{"formula": "MgZrNiPt intermetallic", "sg": "F-43m", "xc": "DFT (r2SCAN)", "Im ε_inter at ħω = 3 eV": 12, "Im ε_inter at ħω = 5 eV": 7.8}
{"formula": "platinum tin antimonide Pt2SnSb3", "sg": "Pm", "xc": "DFT (r2SCAN)", "Im ε_inter at ħω = 3 eV": 24, "Im ε_inter at ħω = 5 eV": 8.0}
{"formula": "strontium magnesium rhodium germanide Sr2MgRh4Ge3", "sg": "P-4m2", "xc": "DFT (r2SCAN)", "Im ε_inter at ħω = 3 eV": 8.8, "Im ε_inter at ħω = 5 eV": 4.6}
{"formula": "MgTiIrIn intermetallic", "sg": "P4mm", "xc": "DFT (r2SCAN)", "Im ε_inter at ħω = 3 eV": 25, "Im ε_inter at ħω = 5 eV": 9.1}
{"formula": "nickel tin sulfide Ni5SnS2", "sg": "I4/mmm", "xc": "r2SCAN+rVV10", "Im ε_inter at ħω = 3 eV": 6.1, "Im ε_inter at ħω = 5 eV": 5.5}
{"formula": "platinum rhodium selenide Pt3RhSe8", "sg": "R-3m", "xc": "r2SCAN+rVV10", "Im ε_inter at ħω = 3 eV": 14, "Im ε_inter at ħω = 5 eV": 4.5}
{"formula": "CaIrAs", "sg": "Cmcm", "xc": "DFT (r2SCAN)", "Im ε_inter at ħω = 0.5 eV": 34, "Im ε_inter at ħω = 0.75 eV": 15, "Im ε_inter at ħω = 1 eV": 16, "Im ε_inter at ħω = 1.25 eV": 26, "Im ε_inter at ħω = 1.5 eV": 28, "Im ε_inter at ħω = 2 eV": 19}
{"formula": "SrPd2ZnGa intermetallic", "sg": "I-4m2", "xc": "DFT (r2SCAN)", "Im ε_inter at ħω = 0.5 eV": 33, "Im ε_inter at ħω = 0.75 eV": 62, "Im ε_inter at ħω = 1 eV": 27, "Im ε_inter at ħω = 1.25 eV": 27, "Im ε_inter at ħω = 1.5 eV": 20, "Im ε_inter at ħω = 2 eV": 9.5}
{"formula": "LaInAs", "sg": "P4/nmm", "xc": "r2SCAN+rVV10", "Im ε_inter at ħω = 0.5 eV": 11, "Im ε_inter at ħω = 0.75 eV": 13, "Im ε_inter at ħω = 1 eV": 13, "Im ε_inter at ħω = 1.25 eV": 14, "Im ε_inter at ħω = 1.5 eV": 7.0, "Im ε_inter at ħω = 2 eV": 7.1}
{"formula": "Ta6W5Ga intermetallic", "sg": "Immm", "xc": "DFT (r2SCAN)", "Im ε_inter at ħω = 3 eV": 18, "Im ε_inter at ħω = 5 eV": 18}
{"formula": "barium gold gallium germanide BaAuGaGe2", "sg": "I-4m2", "xc": "DFT (r2SCAN)", "Im ε_inter at ħω = 3 eV": 15, "Im ε_inter at ħω = 5 eV": 6.8}
{"formula": "platinum zinc arsenide Pt8Zn2As", "sg": "P4/mmm", "xc": "DFT (r2SCAN)", "Im ε_inter at ħω = 0.5 eV": 69, "Im ε_inter at ħω = 0.75 eV": 37, "Im ε_inter at ħω = 1 eV": 28, "Im ε_inter at ħω = 1.25 eV": 43, "Im ε_inter at ħω = 1.5 eV": 52, "Im ε_inter at ħω = 2 eV": 32}
{"formula": "LaRh3SiB", "sg": "Cmcm", "xc": "DFT (r2SCAN)", "Im ε_inter at ħω = 0.5 eV": 18, "Im ε_inter at ħω = 0.75 eV": 29, "Im ε_inter at ħω = 1 eV": 23, "Im ε_inter at ħω = 1.25 eV": 22, "Im ε_inter at ħω = 1.5 eV": 26, "Im ε_inter at ħω = 2 eV": 19}
{"formula": "Ag8Zn3In2 intermetallic", "sg": "P2/m", "xc": "DFT (r2SCAN)", "Im ε_inter at ħω = 0.5 eV": 145, "Im ε_inter at ħω = 0.75 eV": 75, "Im ε_inter at ħω = 1 eV": 50, "Im ε_inter at ħω = 1.25 eV": 35, "Im ε_inter at ħω = 1.5 eV": 20, "Im ε_inter at ħω = 2 eV": 14}
{"formula": "Sr2Pt3Ga4Sn intermetallic", "sg": "P-4m2", "xc": "DFT (r2SCAN)", "Im ε_inter at ħω = 0.5 eV": 69, "Im ε_inter at ħω = 0.75 eV": 38, "Im ε_inter at ħω = 1 eV": 27, "Im ε_inter at ħω = 1.25 eV": 29, "Im ε_inter at ħω = 1.5 eV": 19, "Im ε_inter at ħω = 2 eV": 20}
{"formula": "La2IrPdZn intermetallic", "sg": "P4/nmm", "xc": "DFT (r2SCAN)", "Im ε_inter at ħω = 0.5 eV": 64, "Im ε_inter at ħω = 0.75 eV": 38, "Im ε_inter at ħω = 1 eV": 26, "Im ε_inter at ħω = 1.25 eV": 21, "Im ε_inter at ħω = 1.5 eV": 27, "Im ε_inter at ħω = 2 eV": 21}
{"formula": "Zr2NiIr intermetallic", "sg": "P21/m", "xc": "DFT (r2SCAN)", "Im ε_inter at ħω = 3 eV": 16, "Im ε_inter at ħω = 5 eV": 12}
{"formula": "ordered Hf2Se2.5S0.5", "sg": "C2/m", "xc": "DFT (r2SCAN)", "Im ε_inter at ħω = 0.5 eV": 7.5, "Im ε_inter at ħω = 0.75 eV": 1.2, "Im ε_inter at ħω = 1 eV": 0.59, "Im ε_inter at ħω = 1.25 eV": 2.5, "Im ε_inter at ħω = 1.5 eV": 12, "Im ε_inter at ħω = 2 eV": 20}
{"formula": "manganese nickel copper nitride Mn2NiCuN", "sg": "P4/mmm", "xc": "DFT (r2SCAN)", "Im ε_inter at ħω = 3 eV": 13, "Im ε_inter at ħω = 5 eV": 8.5}
{"formula": "YNi3Zn9", "sg": "C2/m", "xc": "DFT (r2SCAN)", "Im ε_inter at ħω = 0.5 eV": 151, "Im ε_inter at ħω = 0.75 eV": 62, "Im ε_inter at ħω = 1 eV": 35, "Im ε_inter at ħω = 1.25 eV": 23, "Im ε_inter at ħω = 1.5 eV": 20, "Im ε_inter at ħω = 2 eV": 18}
{"formula": "Ba2AuZn3In4 intermetallic", "sg": "P-4m2", "xc": "DFT (r2SCAN)", "Im ε_inter at ħω = 3 eV": 11, "Im ε_inter at ħω = 5 eV": 4.9}
{"formula": "WMoB2", "sg": "I-4m2", "xc": "DFT (r2SCAN)", "Im ε_inter at ħω = 0.5 eV": 85, "Im ε_inter at ħω = 0.75 eV": 59, "Im ε_inter at ħω = 1 eV": 48, "Im ε_inter at ħω = 1.25 eV": 44, "Im ε_inter at ħω = 1.5 eV": 34, "Im ε_inter at ħω = 2 eV": 30}
{"formula": "lanthanum palladium antimonide La4Pd3Sb8", "sg": "P-4m2", "xc": "r2SCAN+rVV10", "Im ε_inter at ħω = 3 eV": 11, "Im ε_inter at ħω = 5 eV": 7.9}
{"formula": "ScPdZn4 intermetallic", "sg": "F-43m", "xc": "DFT (r2SCAN)", "Im ε_inter at ħω = 3 eV": 16, "Im ε_inter at ħω = 5 eV": 7.6}
{"formula": "La3Ir2In3 intermetallic", "sg": "P-62m", "xc": "DFT (r2SCAN)", "Im ε_inter at ħω = 0.5 eV": 100, "Im ε_inter at ħω = 0.75 eV": 66, "Im ε_inter at ħω = 1 eV": 30, "Im ε_inter at ħω = 1.25 eV": 23, "Im ε_inter at ħω = 1.5 eV": 27, "Im ε_inter at ħω = 2 eV": 21}
{"formula": "LaSc2Zn intermetallic", "sg": "P4/mmm", "xc": "DFT (r2SCAN)", "Im ε_inter at ħω = 3 eV": 9.9, "Im ε_inter at ħω = 5 eV": 6.1}
{"formula": "niobium ruthenium boride Nb3RuB7", "sg": "Cmcm", "xc": "DFT (r2SCAN)", "Im ε_inter at ħω = 3 eV": 14, "Im ε_inter at ħω = 5 eV": 10}
{"formula": "AgAu5In2 intermetallic", "sg": "Pbam", "xc": "DFT (r2SCAN)", "Im ε_inter at ħω = 3 eV": 6.0, "Im ε_inter at ħω = 5 eV": 4.5}
{"formula": "ZrNb5 intermetallic", "sg": "Cmmm", "xc": "DFT (r2SCAN)", "Im ε_inter at ħω = 3 eV": 17, "Im ε_inter at ħω = 5 eV": 17}
{"formula": "Zr4AgZn5", "sg": "P4/mmm", "xc": "DFT (r2SCAN)", "Im ε_inter at ħω = 3 eV": 16, "Im ε_inter at ħω = 5 eV": 6.7}
{"formula": "platinum indium antimonide PtInSb", "sg": "P4/nmm", "xc": "DFT (r2SCAN)", "Im ε_inter at ħω = 3 eV": 16, "Im ε_inter at ħω = 5 eV": 9.3}
{"formula": "cerium ruthenium silicide CeRuSi", "sg": "P4/nmm", "xc": "DFT (r2SCAN)", "Im ε_inter at ħω = 3 eV": 13, "Im ε_inter at ħω = 5 eV": 9.1}